First-principles data

rev-vdW-DF2//r2SCAN+rVV10 predicts that amorphous InGaZnO4 bearing 6.9 OH per nm², with adsorbed SF6 (intact molecule, surface coverage 0.86 nm^-2) (remark: not checked against measurements; one small patch, and a learned potential made the glass; the surface is metastable, as it has a lower form) has an adsorption energy (negative if bound) of -0.27 eV.
optB88-vdW//rev-vdW-DF2 gives the reaction SiH2Cl* → SiH2* + Cl* on Rh(211) (remark: not checked against measurements; a bond is so stretched that an adsorbate may be little more than its pieces) an energy change of the surface reaction, each species adsorbed on its own of -0.62 eV.
scalar-relativistic CCSD(T) predicts that a free pair of neutral hafnium and platinum atoms (energies in the center-of-mass system, collision at zero impact parameter, lowest state found) (remark: not checked against measurements; lacks spin-orbit coupling, which matters here) has a r_min at 1 eV of 1.752 Å, a r_min at 3 eV of 1.707 Å, a r_min at 10 eV of 1.600 Å, a r_min at 30 eV of 1.436 Å and a r_min at 100 eV of 1.207 Å.
HISS predicts that a vacancy of O in wurtzite ZnO in P63mc (net spin 0 μB at charge +2 and 1 μB at charge +1) (remark: one charge is never the lowest (negative U); such values missed their lab check) has a vertical excitation energy from the defect level to the CBM, initial charge state +1 of 2.23 eV and a vertical emission energy for radiative capture of a hole by the defect in charge state +1 of 1.23 eV.
HSE06+rVV10 on r2SCAN+rVV10 geometries predicts that isolated Al atom on defective free-standing ML 1H-MoSe2 (one V_Se, upper Se sublayer) (remark: not checked against measurements; assumes that the spin changes freely) has a through-sheet diffusion barrier from above, starting at the landing site of 2.80 eV and an Ea for penetration of the sheet from below, from the landing site of 1.66 eV.
scalar-relativistic Hartree-Fock predicts that a free pair of neutral cobalt and arsenic atoms (lowest potential curve found, separated-atom asymptote set to zero) (remark: not checked against measurements) has an interaction energy ΔE_int at 2 Å of 1.758 eV.
DFT-PBEsol gives B_N in aluminium nitride (charge state +4, B relaxed off-center, resembling an interstitial–vacancy pair) a B self-force constant along the softest principal axis of 9.2 eV/Å², an on-site IFC of B (intermediate axis) of 21.6 eV/Å² and an on-site IFC of B (stiffest axis) of 31.7 eV/Å².
PBEsol ΔSCF on r2SCAN+rVV10 geometries predicts that a C atom (in C5MoO5; bonded to O and Mo; one of 5 alike) of the adsorbed product of the step Mo(CO)6 → Mo(CO)5* + CO* on pristine Al(111) (adsorbed at a surface density of 0.91 × 10¹⁴ per cm²) (remark: its lab check passed, but had no case like this; the product may have lower forms) has a C 1s core-level binding energy (CLBE, Fermi-level reference, aligned to one measured peak) of 286.29 eV.
PBE0-D3(BJ)/SMD//B3LYP-D4 with 12 explicit outer waters gives the aqueous half-reaction [Sb(OH)4(H2O)2]⁺ + 2 H⁺ + 2 e⁻ ⇌ [Sb(OH)2(H2O)2]⁺ + 2 H2O (remark: the method's mean absolute error on like measurements is 0.19 V) a standard reduction potential vs. SHE of 0.71 V.
r2SCAN+rVV10 on rescaled rev-vdW-DF2 geometries gives Ir(100) with one Ir atom 3.8 Å below the surface replaced by Al (remark: the same calculation in rev-vdW-DF2 missed its lab check on pure metals; the real surface reconstructs, unlike this one) an energy to replace one iridium atom with aluminum using the elemental solids as reservoirs of -1.43 eV.
r2SCAN ΔSCF on HSE06 geometries gives an O atom (bonded to 2 Si at 1.60 Å with an angle of 144°; 6.0 Å into the amorphous SiO2 from the interface) in a stack of SiO2/relaxed Si0.75Ge0.25(001) (remark: atoms' shifts narrowly missed their lab check; one small model of the interface; the alloy is an ordered stand-in) an EB − ⟨EB⟩ for O 1s (average taken inside the amorphous SiO2) of -0.06 eV.
DFT (r2SCAN) predicts that a free-standing (111) slab, 0.43 nm thick, of AlIr in No. 221 (atomic layers: 5, termination: Al on both faces) (remark: not checked against measurements) has an energy per atom relative to the bulk crystal at 0 K (excess atoms referenced to Al metal) of 0.668 eV per atom and an E_excess/A_nominal at 0 K (surplus atoms vs. metallic Al) of 1.72 J/m2.
DFT (r2SCAN) gives F6Hg3Nb in No. 162 (DFT-r2SCAN optimised crystal structure) (remark: without dispersion, so weakly bound layers or chains may lie too far apart) a vF (Fermi-surface average) of 16.5 ×10⁵ m/s.
HSE06 ΔSCF on r2SCAN+rVV10 geometries predicts that a surface Hf atom (bonded to 5 O, and to O of the adsorbate; 1.6 Å below the adsorbate-free surface's top heavy atom) beside intact adsorbed CF3COOH on hydroxylated (-111) surface of monoclinic HfO2 with 2.3 terminal and 2.3 bridging OH groups per nm² (adsorbed at a surface density of 0.76 × 10¹⁴ per cm²) (remark: its lab check passed, but had no case like this; at best metastable, as a reacted form is lower; a bond of the surface opens; less sure for a transition metal in a compound) has a binding energy offset of the hafnium 4f7/2 photoemission peak from the substrate's own peak of -0.03 eV.
LAK on r2SCAN geometries gives an O atom (neighbours In at 2.13 Å (which has 5 O), Zn at 2.15 Å (4 O), In at 2.17 Å (5 O), In at 2.18 Å (5 O); 2.94 Å from the defect) at an O vacancy holding one H (charge -1; as H on metal; the missing O was bonded to 3 In and 1 Ga; nearest metals Ga at 2.0 Å, In at 2.3 Å, In at 2.3 Å, In at 2.8 Å and Zn at 3.5 Å) in amorphous In-Ga-Zn oxide (In:Ga:Zn = 3:2:1) (remark: such values missed their lab check; a learned potential made the glass; it may ionize in a larger cell; metals trap two of the electrons, and in HSE06 such forms are almost never as stable as charge +1; includes a lasting rearrangement of the glass) a ¹⁷O NMR quadrupolar coupling parameter C_Q of 2.94 MHz and a quadrupolar asymmetry of 0.13.
r2SCAN ΔSCF on r2SCAN+rVV10 geometries predicts that a C atom (in a molecule with no bond to the surface; bonded to H and 2 N; C-N 1.32 to 1.34 Å) of intact adsorbed 1,2,4-triazole on amorphous SiO2 with 4.1 Si-CH3 per nm² (coverage 0.69 per nm²) (remark: its lab check passed, but had no case like this; one small patch, and a learned potential made the glass) has a C 1s core-level binding energy (CLBE, from the surface's pre-adsorption vacuum level, aligned to one measured peak) of 291.04 eV.
LAK on r2SCAN geometries gives an In atom (bonded to 6 O; 3.28 Å from the defect) at an O vacancy holding one H (charge -1; as H on metal; the missing O was bonded to 2 In and 1 Ga; nearest metals In at 1.7 Å, In at 1.8 Å, In at 2.1 Å, In at 3.0 Å and In at 3.6 Å) in In-Ga-Zn oxide (amorphous, 4:1:1 metal atomic ratio) (remark: such values missed their lab check, which had only other elements; a learned potential made the glass; it may ionize in a larger cell; metals trap two of the electrons, and in HSE06 such forms are almost never as stable as charge +1; the sign means little, as η is near 1) a ¹¹⁵In nuclear quadrupole coupling constant (C_Q) of 215 MHz.
r2SCAN+rVV10 gives a surface Si atom (bonded to 3 Si, and to Mo of the adsorbate; 0.3 Å below the adsorbate-free surface's top heavy atom) beside reacted MoOCl4 (split into Cl2MoO (on Si) and 2 × Cl (on Si)) on clean Si(100)-p(2×2) surface with asymmetric dimers (adsorbed at a surface density of 0.85 × 10¹⁴ per cm²) (remark: other products may be lower) a min. Si-Si bond distance of 2.35 Å, a largest bonded Si–Si distance of 2.58 Å and a bond length between surface Si and adsorbate Mo of 2.32 Å.
r2SCAN+rVV10 predicts that (001)-oriented polar orthorhombic Hf0.5Zr0.5O2 (space group Pca2_1) between short-circuited (110)-oriented tungsten electrodes (8 cation planes thick, ordered alloy, bcc W strained to fit the film, abrupt single-domain model, polarization counted from cubic fluorite, with Al in place of all the outermost cations and 1/2 O removed for each outermost cation at its top interface, polarized toward the top interface, planes counted from the interface that the polarization points away from) (remark: not checked against measurements) has a local density of states at the Fermi energy in cation plane 7 of 0.011 per eV per cation and a local density of states at the Fermi energy in cation plane 8 of 0.036 per eV per cation.
PBEsol (partly with r2SCAN force constants) + T-matrix and Boltzmann transport gives As_O in magnesia (1×10²⁰ cm⁻³ of defects in the -1 charge state, neglecting phonon-carrier scattering) (remark: the same calculation in r2SCAN missed its lab check on dopants that give free carriers; the defect's scattering is probably a little low) a phononic thermal conductivity kph at 200 K of 49.6 W m-1 K-1, a phononic thermal conductivity kph at 400 K of 27.6 W m-1 K-1 and a phononic thermal conductivity kph at 600 K of 19.0 W m-1 K-1.
DFT (r2SCAN) gives an extra Pd atom in amorphous TiN (relaxed from the largest voids, mean over sites) (remark: a learned potential made the glass) a net Bader charge on Pd at the saddle point of the lowest-barrier jump of -0.25 e, a QTAIM atomic volume of Pd at the saddle point of the hop with the smallest migration barrier of 17.9 Å³, a magnetic moment of Pd at the saddle point of the jump with the lowest migration barrier of 0.0 μ_B and a d_min(Pd–X), X = any atom, at the lowest-energy-barrier saddle point of 2.07 Å.
RPBE//rev-vdW-DF2 predicts that Pt(CH2CHCH2) adsorbed on Si-terminated PtSi(011) (axes b < a < c) (remark: the same calculation in rev-vdW-DF2 missed its lab check) has a formation energy (reference species: Pt(s), CH4(g), H2(g)) of 2.69 eV.
RPBE//PBE0-D3(BJ) gives the gas-phase reaction Zn(C2H5)(dmap) → Zn(C2H5)(CH3) + CH3N(CH3)CH2CHO (dmap: 1-dimethylamino-2-propoxide) (remark: the same calculation in ωB97M-V missed its lab check on main-group barriers) an activation enthalpy ΔH‡ at 298 K, one step of 179.9 kJ mol⁻¹.
scalar-relativistic r2SCAN predicts that a free pair of neutral molybdenum and barium atoms (barium projectile, molybdenum target at rest, energies in the laboratory system, classical scattering by the repulsive branch of the lowest state identified) (remark: not checked against measurements) has a Sn(E = 243 eV) of 645 eV Å², a Sn(E = 729 eV) of 1250 eV Å², a Sn(E = 2431 eV) of 2300 eV Å² and a Sn(E = 7294 eV) of 3740 eV Å².